Calculated properties

formula, case, method, remark, result
bare α-Al2O3(0001), "ordered monolayer of the phosphonic acid C10H6F17O3P (R-PO(OH)2 → RPO3H* + H*, R = 1H,1H,2H,2H-perfluorodecyl, H* on a surface anion), 2.56 molecules per nm², 1 per cell", BEEF-vdW on rev-vdW-DF2 geometries, "this kind of calculation missed its lab check; such changes were mostly too negative; protons moved, so the layer isn't quite the equation's product; includes a rearrangement of the surface", WF shift vs. uncoated substrate (flat-band vacuum-level step) 1.49 eV
bare (-111) surface of the monoclinic polymorph of HfO2, "ordered monolayer of the thiol C12H23F3S (R-SH → RS* + H*, R = 12,12,12-trifluorododecyl, H* on a surface anion), 4.58 molecules/nm², 2 per cell", BEEF-vdW on rev-vdW-DF2 geometries, "this kind of calculation missed its lab check; such changes were mostly too negative; protons moved, so the layer isn't quite the equation's product", WF shift vs. uncoated substrate (flat-band vacuum-level step) 1.78 eV
clean Mo(110), "ordered monolayer of the phosphonic acid C4H11O3P (R-PO(OH)2 → RPO3H* + ½ H2, R = butyl), 4.77 molecules/nm², 1 per cell", rev-vdW-DF2, this kind of calculation missed its lab check; such changes were mostly too negative, coating-induced work function change -2.77 eV
clean Cu(111), "ordered monolayer of the thiol C12H10S (R-SH → RS* + ½ H2, R = biphenyl-4-yl), 5.21 molecules/nm², 2 per cell", optB88-vdW on rev-vdW-DF2 geometries, this kind of calculation missed its lab check; without the metal adatoms that real thiolates bind; such changes were mostly too negative; noisy by about 0.05 eV, coating-induced work function change -1.48 eV
bare W(110), "ordered monolayer of the sulfonic acid C12H26O3S (R-SO3H → RSO3* + ½ H2, R = dodecyl), 3.54 molecules per nm², 1 per cell", optB88-vdW on rev-vdW-DF2 geometries, this kind of calculation missed its lab check; such changes were mostly too negative; noisy by about 0.05 eV, coating-induced work function change -3.07 eV
bare Ru(0001), "ordered monolayer of the phosphonic acid C12H27O3P (R-PO(OH)2 → RPO3* + H2, R = dodecyl), 3.97 molecules per nm², 1 per cell", rev-vdW-DF2, this kind of calculation missed its lab check; such changes were mostly too negative, coating-induced work function change -1.18 eV
clean Cu2O(111), "ordered monolayer of the phosphonic acid C10H6F17O3P (R-PO(OH)2 → RPO3H* + H*, R = 1H,1H,2H,2H-perfluorodecyl, H* on a surface anion), 2.15 molecules/nm², 2 per cell", r2SCAN+rVV10 on rev-vdW-DF2 geometries, "this kind of calculation missed its lab check; such changes were mostly too negative; a non-stoichiometric surface may be more stable; a proton has passed between the heads, so the equation gives their average form; includes a rearrangement of the surface", WF shift vs. uncoated substrate (flat-band vacuum-level step) 0.23 eV
bare monoclinic WO3(001), "ordered monolayer of the thiol C11H22S (R-SH → RS* + H*, R = undec-10-enyl, H* on a surface anion), 1.84 molecules per nm², 1 per cell", optB88-vdW on rev-vdW-DF2 geometries, "this kind of calculation missed its lab check; such changes were mostly too negative; protons moved, so the layer isn't quite the equation's product", WF shift vs. uncoated substrate (flat-band vacuum-level step) -1.16 eV
clean TiN(100), "ordered monolayer of the phosphonic acid C2H7O3P (R-PO(OH)2 → RPO3H* + ½ H2, R = ethyl), 4.48 molecules/nm², 2 per cell", optB88-vdW on rev-vdW-DF2 geometries, this kind of calculation missed its lab check; such changes were mostly too negative; noisy by about 0.05 eV, coating-induced work function change 0.43 eV
(101)-oriented α-cristobalite SiO2 with 4.9 × 10¹⁴ single ≡Si-OH groups per cm², "ordered monolayer of the aminosilane C14H16F17NSi (O-H* + R-SiMe2(NMe2) → O-SiMe2R* + HNMe2, R = 1H,1H,2H,2H-perfluorodecyl), 2.45 molecules/nm², 2 per cell", rev-vdW-DF2, this kind of calculation missed its lab check; such changes were mostly too negative, WF shift vs. uncoated substrate (flat-band vacuum-level step) -0.08 eV
clean Ag(111), "ordered monolayer of the thiol C6H6S (R-SH → RS* + ½ H2, R = phenyl), 3.47 molecules/nm², 1 per cell", optB88-vdW on rev-vdW-DF2 geometries, this kind of calculation missed its lab check; without the metal adatoms that real thiolates bind; such changes were mostly too negative; noisy by about 0.05 eV, coating-induced work function change -0.34 eV
Si(111) with every atop Si site capped by one H atom, "ordered monolayer of the alkene C14H25F3 (Si-H* + R-CH=CH2 → Si-CH2CH2R*, R = 12,12,12-trifluorododecyl), 3.13 molecules/nm², 2 per cell", optB88-vdW on rev-vdW-DF2 geometries, this kind of calculation missed its lab check; such changes were mostly too negative, WF shift vs. uncoated substrate (flat-band vacuum-level step) -0.10 eV